First-principles data

According to r²SCAN, Al1 Hf3 In2 (space group P4/mmm) has a product of resistivity and electron mean free path along the c direction of 33.86 10⁻¹⁶ Ω m². At the GGA-PBEsol level, Au1 Cu2 Sn1 (space group P3m1) shows a product of resistivity and electron mean free path along the c direction of 8.807 10⁻¹⁶ Ω m². According to r²SCAN, Ag1 Li1 Si2 Sr1 (space group I-4m2) (using the SrAgCuSi<sub>2</sub> cell parameters) has a product of resistivity and electron mean free path along the c direction of 11.37 10⁻¹⁶ Ω m². At the GGA-PBEsol level, Co1 Mo4 P1 (space group I422) (using the Ta<sub>4</sub>CoP cell parameters) shows a product of resistivity and electron mean free path along the c direction of 16.51 10⁻¹⁶ Ω m².